According to DFT (r2SCAN), the (111) surface of Ti2ON2 [Iba2] has a surface energy per unit area of 1.21 J m-2. At the r²SCAN+rVV10 level, the (201) surface of CoS2 [Pa-3] shows a surface energy per unit area of 1.09 J m-2. At the DFT (r2SCAN) level, the (103) surface of Al2SiSe [I-42d] shows a surface energy per unit area of 0.89 J m-2. At the DFT (r2SCAN) level, the V$_{2}$GeAs(0 1 1) surface [No. 11] shows a surface energy per unit area of 1.35 J m-2. At the DFT (r2SCAN) level, the Fe$_{6}$Ca$_{2}$O$_{11}$(01$\bar{1}$2) surface [No. 166] (remark: may be polar) shows a surface energy per unit area of 1.02 J m-2. According to DFT (r2SCAN), the GaMn$_{2}$Ti$_{2}$C$_{3}$(0001) surface [No. 194] has a surface energy per unit area of 1.83 J m-2. According to DFT (PBEsol), the Ga$_{3}$Ru$_{4}$Cr(1 1 4) surface [No. 139] has a surface energy per unit area of 2.20 J m-2. At the DFT (r2SCAN) level, the CuRh$_{5}$Y$_{6}$(1 3 2) surface [No. 65] shows a surface energy per unit area of 1.28 J m-2. According to DFT (r2SCAN), the Sc$_{6}$CaK$_{8}$GeS$_{16}$(1 1 0) surface [No. 10] has a surface energy per unit area of 0.45 J m-2. According to DFT (r2SCAN), the (103) surface of LiBa3Sc2InAs2O5 [I-4m2] (remark: may be polar) has a surface energy per unit area of 0.87 J m-2. At the DFT (r2SCAN) level, the (20-1) surface of B2S3 [Cm] shows a surface energy per unit area of 0.03 J m-2. At the r²SCAN+rVV10 level, the Ag$_{2}$TlIO$_{6}$(0001) surface [No. 148] shows a surface energy per unit area of 0.73 J m-2. According to DFT (r2SCAN), the Sc$_{2}$BaSe$_{4}$(0 0 1) surface [No. 10] has a surface energy per unit area of 0.50 J m-2. According to r²SCAN+rVV10, the AgIn$_{2}$O$_{6}$H$_{4}$(1 0 $\bar{1}$) surface [No. 2] has a surface energy per unit area of 1.06 J m-2. According to DFT (r2SCAN), the In$_{3}$Ru$_{2}$La$_{3}$(1 0 0) surface [No. 12] has a surface energy per unit area of 0.74 J m-2. According to r²SCAN+U+rVV10, the (10-10) surface of FeMoCl6 [P-62m] has a surface energy per unit area of 0.11 J m-2.